crystal; case; theory; remark; vacuum work function [eV]
Nb3S5Se; 2D sheet; PW91; doubtful; 5.9
Ga2Se2Te; sheet; rSCAN; doubtful; 5.6
TaPtS4; sheet; RPBE+SOC; -; 5.1
HfSTe; 2D sheet; GGA-PBEsol; -; 4.8
VS2; 2D sheet; GGA-PBE; -; 5.4
MoReS4; 2D sheet; MS2; -; 4.6
ReSeTe; 2D sheet; GGA-PBE; doubtful; 3.5
SnSeTe; 2D sheet; GGA-PBE; doubtful; 5.0
Mo3Nb2VS12; 2D sheet, under an in-plane biaxial strain of +3%; MS2; -; 6.2
TiSnS4; 2D sheet; GGA-PBE; -; 6.4
ZrSnSe2Te2; 2D sheet; WC; doubtful; 5.1
CrNbTe4; 2D sheet; GGA-PBE; -; 4.7
HfZrTaSe6; sheet; DFT-LDA; -; 5.3
Hf4SeS3Te4; 2D sheet, under an in-plane biaxial strain of -2%; GGA-PBE; doubtful; 4.8
NbWSe4; 2D sheet; r²SCAN; -; 5.5
TiReS4; 2D sheet, under an in-plane biaxial strain of +1.5%; rSCAN; -; 6.1
PbNb2S6; 2D sheet; GGA-PBEsol; -; 5.9
MoSnS4; 2D sheet; HSE; doubtful: this k-mesh is coarse for a metal; 5.9
LuNbS6; 2D sheet, in-plane uniaxial ε = +3%, ⊥ shortest lattice translation; GGA-PBE; -; 5.7
Nb2Se2STe; 2D sheet, in-plane uniaxial ε = +2%, ⊥ shortest lattice translation; GGA-PBE; doubtful; 5.2
SbVTe4; sheet, +3% uniaxial strain in its plane, at right angles to a shortest lattice vector; GGA-PBEsol; -; 5.0
Ti3S2Se4; 2D sheet; DFT-LDA; -; 5.6
Ti3Se5S; 2D sheet; revPBE; -; 5.3
TaSe2; 2D sheet; r²SCAN; -; 5.5
Ta2PdS6; 2D sheet; WC; -; 5.5
NbSnS2Se2; 2D sheet; rSCAN; doubtful; 5.3
NbTe2; 2D sheet; revPBE; -; 4.9
V2O2ClBr; sheet, +2.4% biaxial strain in its plane; GGA-PBE; doubtful; 5.2
HfPtS2Te2; 2D sheet; GGA-PBEsol; doubtful; 4.5
MoSeTe; 2D sheet, under an in-plane biaxial strain of +1.5%; r²SCAN+rVV10; -; 4.8
Ge2MoCrTe6; 2D sheet, under an in-plane biaxial strain of -1%; DFT-LDA; -; 5.2
ZrSnSe3Te; 2D sheet, under an in-plane biaxial strain of +1.5%; GGA-PBEsol; doubtful; 5.5